Q: What does DFT-PBE give for Nb3Co8 in C2/m?
A: The formation energy per atom is -0.09 eV atom⁻¹.

Task: estimate the DFT (LDA) result for zinc-blende InSb in F-43m (remark: doubtful: it includes the strain energy of another functional's geometry).
Answer: formation energy per atom -0.05 eV atom⁻¹
When it is measured, the formation enthalpy is -30.5 kJ/mol (zincblende, 300 K).

Task: estimate the PBE+D3(BJ) result for a sheet of InS in P63/mmc (1 layer).
Answer: formation energy per atom -0.55 eV atom⁻¹

Task: estimate the DFT-PBEsol result for Sr2Ca2SiGe in Pmn2_1.
Answer: formation energy per atom -0.55 eV atom⁻¹

Q: What does DFT-PBE give for YScIn2N4 in Cm?
A: The formation energy per atom is -0.73 eV atom⁻¹.

Task: estimate the DFT-r2SCAN result for HZO in P2_1/c (remark: doubtful: it includes the strain energy of another functional's geometry).
Answer: formation energy per atom -3.81 eV atom⁻¹

Q: What does DFT-PBEsol give for HfZr2C3 in Immm?
A: The formation energy per atom is -0.96 eV atom⁻¹.

Q: What does MACE-MPA-0 (machine-learned potential) give for SrCaTi2O6 in I-42m?
A: The formation energy per atom is -3.28 eV atom⁻¹.